Relaxed structures from a DFT study of the gas-phase addition VOCl3 + CH3OH → V(CH3O)(OH)Cl3

They can include metastable forms and fragments. Learned potentials proposed many of the starting structures.

A free molecule (1 C, 3 Cl, 4 H, 2 O and 1 V atoms, singlet), relaxed in ωB97X-D3(BJ):
11
pbc="F F F"
V -0.879 0.042 0.408
C 1.762 -0.152 -0.876
H 1.963 -1.207 -0.623
H 2.659 0.463 -0.716
H 1.417 -0.072 -1.921
O 0.736 0.316 -0.035
Cl -3.009 -0.584 0.763
Cl -0.293 -1.948 1.106
Cl -1.459 0.452 -1.662
O -1.012 1.313 1.566
H -1.884 1.378 1.989
